Computed values

rhombohedral AlSe [R3m, No. 160]; HSE06; computed least direct gap 2.94 eV; computed band gap with spin-orbit coupling 1.84 eV
cubic Rb$_4$LiMn$_3$Br$_{12}$ [Im-3m, No. 229]; r2SCAN+U+rVV10; mean Bader basin volume (Rb) 29.0 Å³; mean Bader basin volume (Li) 3.9 Å³; mean Bader basin volume (Mn) 11.4 Å³; mean Bader basin volume (Br) 36.4 Å³
orthorhombic Rb$_5$Te$_2$I$_2$ [Cmce, No. 64]; r2SCAN+rVV10; field gradient Vzz (Te) 40.4 ×10²¹ V/m²; field gradient's asymmetry (Te) 0.06; field gradient Vzz (I) -0.83 ×10²¹ V/m²; field gradient's asymmetry (I) 0.78; quadrupole coupling size (I) 13.9 MHz; highest NQR line (I) 3.81 MHz
WMoFeB2 [Imm2]; r²SCAN; elastic constant (C11) 481 GPa; elastic constant (C12) 172 GPa; elastic constant (C13) 230 GPa; elastic constant (C22) 553 GPa; elastic constant (C23) 155 GPa; elastic constant (C33) 561 GPa
Mg14InBi [P-6m2]; r²SCAN (remark: metallic, and in good metals electrons carry most of the heat); bulk over shear modulus 2.36; longitudinal sound speed 4.66 km/s; transverse sound speed 2.43 km/s; mean sound speed 2.72 km/s; Debye temperature 285 K; minimum lattice thermal conductivity 0.66 W/(m K)
orthorhombic Mg$_6$Ag$_5$ [Immm, No. 71]; r²SCAN; computed band gap 0.00 eV
monoclinic YCl$_3$·6H$_2$O [P2/c, No. 13]; r2SCAN+rVV10; elastic constant (C46) 0.8 GPa
tetragonal ScNiPtZn [I-4m2, No. 119]; r²SCAN; formation energy -0.73 eV per atom